Calculated properties

## α-quartz SiO2(10-10) with 7.6 vicinal silanols per nm², etch step (*O)3SiF + HF(g) + HF(g) → (*O)2SiF2 + *OH + HF(g) (HF breaking the Si-O back bond, with a second HF as the proton's relay), 1.31 nm² cell
transition-state theory on RPBE//r2SCAN+rVV10 results
remark: r2SCAN+rVV10 missed its lab check on barriers; a lower path may exist; the reference surface relaxed to a lower form
log10 of the rate constant of crossing the barrier in s⁻¹ (from the adsorbed state, 25 °C): -29.1
log10 of the rate constant of crossing the barrier in s⁻¹ (from the adsorbed state, 250 °C): -11.6
log10 of the rate constant of crossing the barrier in s⁻¹ (from the adsorbed state, 600 °C): -2.4

## a-Si3N4 surface at coverages of 4.3 nm⁻² for NH2 and 4.3 nm⁻² for NH, etch step (*N)3SiF + HCl(g) → (*N)2SiClF + *NH (HCl breaking the Si-N back bond), at the Si that starts bonded to F at 1.60, N at 1.73, N at 1.76 and N at 1.78 Å, whose 1.73 Å bond breaks, 1.16 nm² cell
transition-state theory on HSE06-D3(BJ)//r2SCAN+rVV10 results
remark: r2SCAN+rVV10 missed its lab check on barriers; a higher saddle may lie on the way; a lower path may exist; a proton is already shared or passed in the adsorbed state; its edge-sharing tetrahedra may be unusually reactive; one patch of a glass that a learned potential made; one site of one small amorphous model; the surface is metastable, as it has a lower form
log10 of the rate constant of crossing the barrier in s⁻¹ (from the adsorbed state, 25 °C): -15.7
log10 of the rate constant of crossing the barrier in s⁻¹ (from the adsorbed state, 250 °C): -3.6
log10 of the rate constant of crossing the barrier in s⁻¹ (from the adsorbed state, 600 °C): 2.9

## F-Ge(100) surface (2×1, 1 F on each dimer atom), etch step (*Ge)2(*GeF)GeF + HF(g) → (*Ge)2GeF2 + *GeHF (HF breaking the Ge-Ge dimer bond), 1.28 nm² cell
transition-state theory on r2SCAN+rVV10 results
remark: this method missed its lab check on barriers
log10 of the rate constant of crossing the barrier in s⁻¹ (from the adsorbed state, 25 °C): -9.3
log10 of the rate constant of crossing the barrier in s⁻¹ (from the adsorbed state, 250 °C): 0.1
log10 of the rate constant of crossing the barrier in s⁻¹ (from the adsorbed state, 600 °C): 5.1

## H-Si(110) surface with each top Si atom singly terminated, etch step (*Si)(*SiH)Si(OH)2 + H2O(g) + H2O(g) → (*Si)Si(OH)3 + *SiH2 + H2O(g) (H2O breaking the Si-Si chain bond, with a second H2O as the proton's relay; once the site has reacted with 1 H2O), 1.25 nm² cell
transition-state theory on r2SCAN+rVV10 results
remark: this method missed its lab check on barriers
log10 of the rate constant of crossing the barrier in s⁻¹ (from the adsorbed state, 25 °C): -18.2
log10 of the rate constant of crossing the barrier in s⁻¹ (from the adsorbed state, 250 °C): -5.7
log10 of the rate constant of crossing the barrier in s⁻¹ (from the adsorbed state, 600 °C): 1.0